[ωB97M-V//ωB97X-D3(BJ)] fragmentation pathway [PtOF2]⁺ → PtF2 + [O]⁺ (gas phase) (remark: not checked against measurements): dissociation energy at 0 K = 5.04 eV
[ωB97M-V//ωB97X-D3(BJ)] the gas-phase dissociation SiCpH2⁺ → SiH2 + Cp⁺ (remark: not checked against measurements): dissociation energy at 0 K = 4.22 eV
[ωB97M-V//ωB97X-D3(BJ)] gas-phase CO elimination from Ru(CO)2⁻ yielding Ru(CO)⁻ (remark: not checked against measurements): dissociation energy at 0 K = 1.79 eV
[ωB97M-V//ωB97X-D3(BJ)] gas-phase bond cleavage in AlHI2⁻ yielding AlI2 + H⁻ (remark: not checked against measurements): dissociation energy at 0 K = 3.93 eV
[ωB97M-V//ωB97X-D3(BJ)] gas-phase dissociation SiMe2(SH)⁺ → SiMe(SH)⁺ + CH3 (remark: not checked against measurements): dissociation energy at 0 K = 4.20 eV
[ωB97M-V//ωB97X-D3(BJ)] gas-phase bond cleavage in ReO3F⁻ yielding ReO2F + O⁻ (remark: not checked against measurements): dissociation energy at 0 K = 6.12 eV
[ωB97M-V//ωB97X-D3(BJ)] gas-phase dissociation MgCl(OMe)⁺ → Mg(OMe)⁺ + Cl (remark: not checked against measurements): dissociation energy at 0 K = 2.69 eV
[ωB97M-V//ωB97X-D3(BJ)] anion bond dissociation (OsF⁻ → F + Os⁻, gas phase) (remark: not checked against measurements; includes a large, rough spin-orbit shift): dissociation energy at 0 K = 5.22 eV
[ωB97M-V//ωB97X-D3(BJ)] gas-phase dissociation HfF4(SMe2)⁺ (in loosely held pieces) → HfF3(SMe2)⁺ + F (remark: not checked against measurements): dissociation energy at 0 K = 3.61 eV
[ωB97M-V//ωB97X-D3(BJ)] removal of one neutral chlorine atom from NHCl⁺ in vacuum to leave NH⁺ (remark: not checked against measurements; a ground state's spin is unsure): dissociation energy at 0 K = 5.68 eV
[ωB97M-V//ωB97X-D3(BJ)] unimolecular decomposition of gaseous Cr(OH)⁺ to OH⁺ and atomic chromium (remark: not checked against measurements): dissociation energy at 0 K = 9.13 eV
[ωB97M-V//ωB97X-D3(BJ)] gas-phase dissociation AlPhCl⁺ → AlCl⁺ + Ph (remark: not checked against measurements): dissociation energy at 0 K = 4.35 eV
[ωB97M-V//ωB97X-D3(BJ)] gas-phase dissociation GeMeI⁻ → GeMe + I⁻ (remark: not checked against measurements): dissociation energy at 0 K = 1.14 eV
[ωB97M-V//ωB97X-D3(BJ)] fragmentation pathway [TiOCl2]⁺ → TiCl2 + [O]⁺ (gas phase) (remark: not checked against measurements): dissociation energy at 0 K = 8.94 eV
[ωB97M-V//ωB97X-D3(BJ)] the gas-phase dissociation SiMeCl3⁺ → SiMeCl2 + Cl⁺ (remark: not checked against measurements): dissociation energy at 0 K = 7.13 eV
[ωB97M-V//ωB97X-D3(BJ)] gas-phase dissociation Ru(CO)3(PMe3)⁺ → Ru(CO)2(PMe3)⁺ + CO (remark: not checked against measurements; far from the other functionals): dissociation energy at 0 K = 1.59 eV